First-principles data

Within transition-state theory on rev-vdW-DF2//r2SCAN+rVV10, diethylzinc adsorbed on a-HfO2 (6.7 OH/nm²) (1.19 nm² cell) (remark: not checked against measurements; one patch of a glass that a learned potential made) is found to have an Arrhenius activation energy of molecular desorption at 250 °C of 0.66 eV, a 150 °C rate constant for desorption as the intact molecule, as log10(k/s⁻¹) of 9.3, a 250 °C rate constant for desorption as the intact molecule, as log10(k/s⁻¹) of 10.9, a 350 °C rate constant for desorption as the intact molecule, as log10(k/s⁻¹) of 11.9 and a 450 °C rate constant for desorption as the intact molecule, as log10(k/s⁻¹) of 12.6.

Within transition-state theory on rev-vdW-DF2//r2SCAN+rVV10, the reaction [C8H18O3P]* + Mo(CO)6 → [C8H18O3P]Mo(CO)5* + CO at a full inhibitor layer of octylphosphonic acid (bound by OctPO3H2 → PC8H18O3* + ½ H2; 5.0 per nm²) on clean TiN (100) facet (1.78 nm² cell, gas at 10 Pa) (remark: not checked against measurements; from a constrained structure, not a true saddle; its electronic state is in doubt; with estimated vibrations) is found to have an Arrhenius activation energy referenced to the adsorbed state at 250 °C of 4.06 eV and a log10 of the forward rate constant from the adsorbed state (s⁻¹) at 250 °C of -28.5.

The reaction Ge-H* + Si3H8 → Ge-SiH(SiH3)2* + H2 on Si0.5Ge0.5(100)-(2×1) with the dangling bond of each dimer atom saturated by one H (1.22 nm² cell) was studied in HSE06-D3(BJ)//r2SCAN+rVV10 (remark: not checked against measurements; one random arrangement of the alloy), where its ΔE_rxn (separated reactants → adsorbed products) equals -0.92 eV, its reaction energy to the fully separated products, referenced to the separated reactants equals -0.83 eV and its energy cost of desorbing the volatile by-product equals 0.09 eV.

The reaction MoO2Cl2 → MoO2Cl2* (between the inhibitors) at a full inhibitor layer of 1-octanethiol (bound by OctSH → C8H17S* + ½ H2; 5.9 per nm²), less one molecule per cell, on bare Mo(110) (1.54 nm² cell) was studied in r2SCAN+rVV10 (remark: not checked against measurements; the reference layer relaxed to a lower form), where its ΔE_rxn (separated reactants → adsorbed products) equals -3.27 eV.

Within transition-state theory on rev-vdW-DF2//r2SCAN+rVV10, the reaction [C2H5O]* + RuCp2 → C5H5* + [C2H5O]Ru(C5H5) (RuCp2 = bis(cyclopentadienyl)ruthenium) at a full inhibitor layer of ethanol (bound by EtOH → C2H5O* + ½ H2; 5.7 per nm²), less one molecule per cell, on clean Ru(0001) (1.57 nm² cell, gas at 10 Pa) (remark: not checked against measurements; a lower path may exist; an inhibitor lifts off the surface, over an unknown barrier; from a constrained structure, not a true saddle; with estimated vibrations) is found to have a log10 of the forward rate constant from the adsorbed state (s⁻¹) at 250 °C of -5.8.

The reaction MoO2Br* + H2 → MoHO2* + HBr on amorphous Al2O3 surface of 7.2 OH/nm² carrying the O-MoO2Br* product of the MoO2Br2 step O-H* + MoO2Br2 → O-MoO2Br* + HBr (1.11 nm² cell, gas at 10 Pa) was studied in transition-state theory on HSE06-D3(BJ)//r2SCAN+rVV10 (remark: not checked against measurements; one patch of a glass that a learned potential made; the slab has a lower form), where its Arrhenius activation energy referenced to the adsorbed state at 250 °C equals 1.59 eV, its log10 of the forward rate constant from the adsorbed state (s⁻¹) at 250 °C equals -4.6, its log kb (base 10, backward reaction, s⁻¹) at 250 °C equals 6.7, its EA (Arrhenius) for volatile product desorption at 250 °C equals 0.31 eV, its log10 of the desorption rate constant of the gaseous product in s⁻¹ at 250 °C equals 11.3 and its log10 γ (γ = reaction probability per collision) at 250 °C equals -17.4.

The reaction O-H* + SiMe2(NMe2)2 → O-SiMe2(NMe2)* + HNMe2 (SiMe2(NMe2)2 = bis(dimethylamino)dimethylsilane) on wz-CoO(0001) with 5.7 bridging OH nm⁻², as a model of the native oxide on cobalt (1.40 nm² cell) was studied in r2SCAN+rVV10 (remark: this method missed its lab check on barriers; a lower path may exist; includes a rearrangement of the surface), where its reaction barrier from the adsorbed state equals 1.13 eV.

The reaction O-H* + Ru(tmm)(CO)3 → O-Ru(CO)3(tmm·H)* (Ru(tmm)(CO)3 = tricarbonyl(trimethylenemethane)ruthenium) at a full inhibitor layer of butanethiol (bound by BuSH + OH* → C4H9S* + H2O; 4.1 per nm²), less one molecule per cell, on amorphous MoO3 with an OH density of 4.1 nm⁻², as a model of native Mo oxide (1.46 nm² cell, gas at 10 Pa) was studied in transition-state theory on optB88-vdW//r2SCAN+rVV10 (remark: not checked against measurements; from a constrained structure, not a true saddle; one patch of a glass that a learned potential made; the product can fall back, so it assumes a further step that takes 1 s; with estimated vibrations), where its log10 of the site-normalised net rate (s⁻¹) at 150 °C, parallel reactions not considered equals -8.9, its log10 of the site-normalised net rate (s⁻¹) at 250 °C, parallel reactions not considered equals -7.9 and its log10 of the site-normalised net rate (s⁻¹) at 350 °C, parallel reactions not considered equals -8.7.